{"formula": "Cl/Si(100)-(2×1) (two Cl per dimer, one on each atom)", "case": "recoil ejection of SiCl from the surface, kick along the outward normal to the group SiCl as a whole, which has 3 Si-Si bonds to the surface and whose Si lies 1.94 Å below the highest atom, 1.18 nm² cell at 0 K", "xc": "r²SCAN molecular dynamics", "remark": "not checked against measurements", "estimated outward kinetic energy of the ejected SiCl after a recoil of 9.525 eV [eV]": 0.25}